Simulation summary

Within DFT (r2SCAN), PtAg (No. 187) is found to have a density of 15.66 g/cm^3, a formation energy with respect to competing phases of 11 meV atom⁻¹, an E_coh of 4.35 eV/atom and a DOS at the Fermi level of 0.39 per eV per atom.
The (33-1) surface of Hg2CdTe3 (Cc) was studied in r²SCAN+rVV10, where its surface energy per unit area equals 0.30 J m-2.
Ti2SnO6 (No. 162) was studied in hybrid DFT (HSE06), where its calculated Eg (direct) equals 4.03 eV, its density equals 5.37 g/cm^3 and its formation energy with respect to competing phases equals 61 meV atom⁻¹.
Within derived from AMSET without the carriers' screening of phonons (r²SCAN's bands fitted to HSE06's, with spin-orbit coupling), and from the phonons' Boltzmann equation (r²SCAN+rVV10), Ba3In2P4 (No. 15) is found to have a figure of merit zT at 600 K and optimal hole doping, with κl scaled from its 300 K value of 0.225.